First-principles data

ZrCuGe2 (P4/nmm)
functional: r2SCAN
Drude plasma frequency: 4.53 eV
√⟨v_F²⟩: 5.73 ×10⁵ m/s
product of resistivity and mean free path: 14.7 ×10⁻¹⁶ Ω m²
lowest Drude plasma frequency: 3.55 eV
plasma frequency along the direction where it is highest: 4.95 eV
ρλ along the most favorable axis: 12.6 ×10⁻¹⁶ Ω m²

La5RuIn (P4/mmm)
functional: r2SCAN
Drude plasma frequency: 3.30 eV
√⟨v_F²⟩: 3.53 ×10⁵ m/s
product of resistivity and mean free path: 17.9 ×10⁻¹⁶ Ω m²
lowest Drude plasma frequency: 3.17 eV
plasma frequency along the direction where it is highest: 3.36 eV
ρλ along the most favorable axis: 17.6 ×10⁻¹⁶ Ω m²

Sc5Mn2C7 (Cmmm)
functional: r2SCAN
Drude plasma frequency: 1.82 eV
√⟨v_F²⟩: 2.70 ×10⁵ m/s
product of resistivity and mean free path: 42.7 ×10⁻¹⁶ Ω m²
lowest Drude plasma frequency: 0.66 eV
plasma frequency along the direction where it is highest: 2.33 eV
ρλ along the most favorable axis: 25.4 ×10⁻¹⁶ Ω m²

HfAu6Al (C2/m)
functional: r2SCAN
Drude plasma frequency: 4.01 eV
√⟨v_F²⟩: 6.98 ×10⁵ m/s
product of resistivity and mean free path: 23.0 ×10⁻¹⁶ Ω m²
lowest Drude plasma frequency: 3.13 eV
plasma frequency along the direction where it is highest: 4.67 eV
ρλ along the most favorable axis: 17.3 ×10⁻¹⁶ Ω m²

Zr2Ni3Ge (P6_3/mmc)
functional: r2SCAN
Drude plasma frequency: 2.61 eV
√⟨v_F²⟩: 2.18 ×10⁵ m/s
product of resistivity and mean free path: 17.4 ×10⁻¹⁶ Ω m²
lowest Drude plasma frequency: 2.30 eV
plasma frequency along the direction where it is highest: 2.76 eV
ρλ along the most favorable axis: 14.9 ×10⁻¹⁶ Ω m²

AgAu6Ga2 (Amm2)
functional: r2SCAN
Drude plasma frequency: 5.84 eV
√⟨v_F²⟩: 8.90 ×10⁵ m/s
product of resistivity and mean free path: 14.0 ×10⁻¹⁶ Ω m²
lowest Drude plasma frequency: 5.62 eV
plasma frequency along the direction where it is highest: 6.08 eV
ρλ along the most favorable axis: 12.8 ×10⁻¹⁶ Ω m²

Pa2CmO6 (P-3m1)
functional: r2SCAN
Drude plasma frequency: 1.19 eV
√⟨v_F²⟩: 1.55 ×10⁵ m/s
product of resistivity and mean free path: 56.5 ×10⁻¹⁶ Ω m²
lowest Drude plasma frequency: 0.15 eV
plasma frequency along the direction where it is highest: 1.46 eV
ρλ along the most favorable axis: 38.0 ×10⁻¹⁶ Ω m²

Hf4C2PS (P-6m2)
functional: r2SCAN
Drude plasma frequency: 3.97 eV
√⟨v_F²⟩: 5.25 ×10⁵ m/s
product of resistivity and mean free path: 17.4 ×10⁻¹⁶ Ω m²
lowest Drude plasma frequency: 2.39 eV
plasma frequency along the direction where it is highest: 4.55 eV
ρλ along the most favorable axis: 13.7 ×10⁻¹⁶ Ω m²

CePaO4 (I4_1/amd)
functional: r2SCAN
Drude plasma frequency: 0.44 eV
√⟨v_F²⟩: 0.70 ×10⁵ m/s
product of resistivity and mean free path: 213 ×10⁻¹⁶ Ω m²
lowest Drude plasma frequency: 0.39 eV
plasma frequency along the direction where it is highest: 0.52 eV
ρλ along the most favorable axis: 167 ×10⁻¹⁶ Ω m²

SrCaSb2As2 (Pm)
functional: r2SCAN+rVV10
Drude plasma frequency: 3.00 eV
√⟨v_F²⟩: 5.80 ×10⁵ m/s
product of resistivity and mean free path: 34.4 ×10⁻¹⁶ Ω m²
lowest Drude plasma frequency: 1.35 eV
plasma frequency along the direction where it is highest: 4.09 eV
ρλ along the most favorable axis: 20.9 ×10⁻¹⁶ Ω m²

Sc3NiIr2 (Cmmm)
functional: r2SCAN
Drude plasma frequency: 4.88 eV
√⟨v_F²⟩: 5.96 ×10⁵ m/s
product of resistivity and mean free path: 13.0 ×10⁻¹⁶ Ω m²
lowest Drude plasma frequency: 3.47 eV
plasma frequency along the direction where it is highest: 5.54 eV
ρλ along the most favorable axis: 10.2 ×10⁻¹⁶ Ω m²

RuAuAl2 (P4/mmm)
functional: r2SCAN
Drude plasma frequency: 5.58 eV
√⟨v_F²⟩: 8.14 ×10⁵ m/s
product of resistivity and mean free path: 14.3 ×10⁻¹⁶ Ω m²
lowest Drude plasma frequency: 3.78 eV
plasma frequency along the direction where it is highest: 6.29 eV
ρλ along the most favorable axis: 11.6 ×10⁻¹⁶ Ω m²

La2Ga3Si (Pmm2)
functional: r2SCAN
Drude plasma frequency: 3.52 eV
√⟨v_F²⟩: 5.40 ×10⁵ m/s
product of resistivity and mean free path: 22.3 ×10⁻¹⁶ Ω m²
lowest Drude plasma frequency: 3.13 eV
plasma frequency along the direction where it is highest: 3.88 eV
ρλ along the most favorable axis: 18.5 ×10⁻¹⁶ Ω m²

LaYPt4In2 (P-6m2)
functional: r2SCAN
Drude plasma frequency: 4.50 eV
√⟨v_F²⟩: 5.66 ×10⁵ m/s
product of resistivity and mean free path: 15.3 ×10⁻¹⁶ Ω m²
lowest Drude plasma frequency: 3.61 eV
plasma frequency along the direction where it is highest: 4.88 eV
ρλ along the most favorable axis: 13.2 ×10⁻¹⁶ Ω m²

SrScRh2 (P4/mmm)
functional: r2SCAN
Drude plasma frequency: 5.36 eV
√⟨v_F²⟩: 6.95 ×10⁵ m/s
product of resistivity and mean free path: 12.7 ×10⁻¹⁶ Ω m²
lowest Drude plasma frequency: 4.24 eV
plasma frequency along the direction where it is highest: 5.83 eV
ρλ along the most favorable axis: 11.7 ×10⁻¹⁶ Ω m²

WMoCr2 (Fm-3m)
functional: r2SCAN
Drude plasma frequency: 5.78 eV
√⟨v_F²⟩: 6.20 ×10⁵ m/s
product of resistivity and mean free path: 9.66 ×10⁻¹⁶ Ω m²
spin polarization of the current: -23 %